Compound & Theory & log10 of the free hole concentration p in cm⁻³ & log₁₀(solubility/cm⁻³) & Chemical-potential supersaturation [eV] \\
\hline
titanium-doped MoTe2 with a dopant concentration of 10^16.5 cm⁻³, grown at 675 °C and anion share 1 & r²SCAN & 16.50 & 18.88 & -0.490 \\